First-principles data

Ni2Pt3Ag [P-3m1, trigonal] was studied in r²SCAN with spin–orbit coupling, where its Ni orbital moment for magnetization along the c axis equals 0.046 Bohr magnetons and its Ni orbital magnetic moment (spin quantization axis along a) equals 0.017 Bohr magnetons.
Within r²SCAN with spin–orbit coupling, MnRhPd14 [Amm2] is found to have a Mn orbital moment for magnetization along the b axis of 0.014 Bohr magnetons, a Rh orbital moment for magnetization along the b axis of 0.104 Bohr magnetons, a Mn orbital magnetic moment (spin quantization axis along a) of 0.015 Bohr magnetons and a Rh orbital magnetic moment (spin quantization axis along a) of 0.093 Bohr magnetons.
Within r²SCAN with spin–orbit coupling, Zr3Ti2Co3 [Cmcm, orthorhombic] is found to have a Ti orbital moment for magnetization along the c axis of 0.001 Bohr magnetons.
MnPdAu2 [I-4m2, tetragonal] was studied in r²SCAN with spin–orbit coupling, where its Mn orbital moment for magnetization along the c axis equals 0.009 Bohr magnetons, its Pd orbital moment for magnetization along the c axis equals 0.008 Bohr magnetons, its Mn orbital magnetic moment (spin quantization axis along a) equals 0.007 Bohr magnetons and its Pd orbital magnetic moment (spin quantization axis along a) equals 0.008 Bohr magnetons.
Within r²SCAN with spin–orbit coupling, V8Mn [I4/mmm, tetragonal] is found to have a Mn orbital moment for magnetization along the c axis of 0.008 Bohr magnetons and a Mn orbital magnetic moment (spin quantization axis along a) of 0.008 Bohr magnetons.
Within r²SCAN with spin–orbit coupling, MnPt2Sn4 [R-3m] is found to have a Mn orbital moment for magnetization along the c axis of 0.014 Bohr magnetons and a Mn orbital magnetic moment (spin quantization axis along a) of 0.036 Bohr magnetons.
Fe2Pd2Pt [Immm] was studied in r²SCAN with spin–orbit coupling, where its Fe orbital magnetic moment (spin quantization axis along a) equals 0.061 Bohr magnetons, its Pd orbital magnetic moment (spin quantization axis along a) equals 0.027 Bohr magnetons, its Fe orbital moment for magnetization along the b axis equals 0.068 Bohr magnetons, its Pd orbital moment for magnetization along the b axis equals 0.021 Bohr magnetons and its Pt orbital moment for magnetization along the b axis equals 0.105 Bohr magnetons.
FeCo3 [Pmma, orthorhombic] was studied in r²SCAN with spin–orbit coupling, where its Fe orbital magnetic moment (spin quantization axis along a) equals 0.052 Bohr magnetons and its Fe orbital moment for magnetization along the b axis equals 0.053 Bohr magnetons.
EuCuTeF [P4/nmm, tetragonal] was studied in r²SCAN with spin–orbit coupling, where its Eu orbital moment for magnetization along the c axis equals -0.017 Bohr magnetons and its Eu orbital magnetic moment (spin quantization axis along a) equals -0.016 Bohr magnetons.
Within r²SCAN with spin–orbit coupling, CoIr3 [Cmmm, orthorhombic] is found to have a Co orbital magnetic moment (spin quantization axis along [−0.13 1 0]) of 0.067 Bohr magnetons and a Co orbital magnetic moment (spin quantization axis along [1 0.07 0]) of 0.061 Bohr magnetons.
Within r²SCAN with spin–orbit coupling, MoFeNi2 [I4/mmm, tetragonal] is found to have a Mo orbital moment for magnetization along the c axis of 0.011 Bohr magnetons, a Mo orbital magnetic moment (spin quantization axis along a) of 0.008 Bohr magnetons and a Fe orbital magnetic moment (spin quantization axis along a) of 0.045 Bohr magnetons.
Sr2MnNi3Ge4 [P-4m2, tetragonal] was studied in r²SCAN with spin–orbit coupling, where its Mn orbital moment for magnetization along the c axis equals 0.010 Bohr magnetons and its Mn orbital magnetic moment (spin quantization axis along a) equals 0.012 Bohr magnetons.
Within r²SCAN with spin–orbit coupling, LaVGe [P4/nmm, tetragonal] is found to have a La orbital magnetic moment (spin quantization axis along a) of -0.014 Bohr magnetons and a La orbital moment for magnetization along the c axis of -0.014 Bohr magnetons.
Within r²SCAN with spin–orbit coupling, VNiRhPd [I-4m2, tetragonal] is found to have a Rh orbital magnetic moment (spin quantization axis along a) of 0.047 Bohr magnetons and a Pd orbital magnetic moment (spin quantization axis along a) of 0.011 Bohr magnetons.
CsGdTe2 [R-3m, rhombohedral] was studied in r²SCAN with spin–orbit coupling, where its Gd orbital magnetic moment (spin quantization axis along [0.29 0.57 1]) equals 0.022 Bohr magnetons.
CaFe2AsP [I4mm, tetragonal] was studied in r²SCAN with spin–orbit coupling, where its orbital magnetic moment of iron with spins along [1 −1 0] equals 0.060 Bohr magnetons and its Fe orbital moment for magnetization along the c axis equals 0.055 Bohr magnetons.
Within r²SCAN with spin–orbit coupling, LiSrLa3FeO8 [Amm2, orthorhombic] is found to have a Fe orbital moment for magnetization along the c axis of 0.002 Bohr magnetons and a Fe orbital moment for magnetization along the b axis of 0.019 Bohr magnetons.
Within r²SCAN with spin–orbit coupling, YFe [P6_3/mmc, hexagonal] is found to have an Y orbital magnetic moment (spin quantization axis along a) of -0.006 Bohr magnetons.
Within r²SCAN with spin–orbit coupling, La3Co4Sn4 [I-43m, cubic] is found to have a Sn orbital moment for magnetization along the b axis of -0.002 Bohr magnetons and a Sn orbital magnetic moment (spin quantization axis along a) of -0.002 Bohr magnetons.
LaCuON [P4/nmm, tetragonal] was studied in r²SCAN with spin–orbit coupling, where its N orbital moment for magnetization along the c axis equals -0.011 Bohr magnetons.
Ba2NiPd [R3m] was studied in r²SCAN with spin–orbit coupling, where its Ni orbital moment for magnetization along the c axis equals 0.050 Bohr magnetons, its Pd orbital moment for magnetization along the c axis equals 0.011 Bohr magnetons, its orbital magnetic moment of nickel with spins along [1 −1 0] equals 0.020 Bohr magnetons and its orbital magnetic moment of palladium with spins along [1 −1 0] equals 0.005 Bohr magnetons.
Within r²SCAN with spin–orbit coupling, Hf3Fe8Si [R3m] is found to have a Si orbital moment for magnetization along the c axis of -0.003 Bohr magnetons and a Si orbital magnetic moment (spin quantization axis along a) of -0.002 Bohr magnetons.
Within r²SCAN with spin–orbit coupling, TiFeRhSi [F-43m, cubic] is found to have a Fe orbital moment for magnetization along the c axis of 0.018 Bohr magnetons and a Fe orbital magnetic moment (spin quantization axis along a) of 0.019 Bohr magnetons.
Within r²SCAN with spin–orbit coupling, La3Mn2N5 [Immm, orthorhombic] is found to have a Mn orbital magnetic moment (spin quantization axis along [1 0.02 0]) of -0.007 Bohr magnetons and a Mn orbital moment for magnetization along the c axis of 0.002 Bohr magnetons.